Calculated properties

Task: estimate the HSE06-D3(BJ)//r2SCAN+rVV10 result for the reaction O-H* + Ru(EtCp)2 → O-Ru(EtCp)* + EtCpH (Ru(EtCp)2 = bis(ethylcyclopentadienyl)ruthenium) at a full inhibitor layer of 3-hexyne (bound by hexyne + H* → C6H11*; 2.7 per nm²) on amorphous TiO2 with 4.1 OH per nm² (1.46 nm² cell) (remark: not checked against measurements; one patch of a glass that a learned potential made; the separated products may be too high).
Answer: overall energy change of reaction from isolated reactants to isolated products 2.36 eV

Task: estimate the RPBE//rev-vdW-DF2 result for loss of a C atom from CH₂C* to the Si-terminated Mo₅Si₃(110) surface, leaving CH₂* + C* (remark: not checked against measurements).
Answer: reaction energy relative to isolated adsorbed species, without coadsorbate interactions 0.80 eV

Q: What does r2SCAN on r2SCAN+rVV10 geometries give for a surface O atom (bonded to 3 Zr, and to B of the adsorbate; 0.8 Å below the adsorbate-free surface's top heavy atom) beside reacted B2H6 (rearranged) on hydroxylated monoclinic ZrO₂ (1̄11) facet with 4.5 μ-OH groups per nm² (adsorbate coverage of 0.75 per nm²) (remark: other products may be lower)?
A: The ground-state Bader charge of O is -1.50 e and the Bader charge of O with the core hole (hole charge included) is -0.90 e.

Task: estimate the PBE0-D3(BJ)/SMD//B3LYP-D4 with 12 explicit outer waters result for the aqueous equilibrium [MoCl(OH)3(H2O)2] ⇌ [MoCl(OH)4(H2O)]⁻ + H⁺ (remark: the same calculation in ωB97M-V/SMD missed its lab check; the method's mean absolute error on like measurements is 2.2 log units).
Answer: pKa value at 25 °C 4.8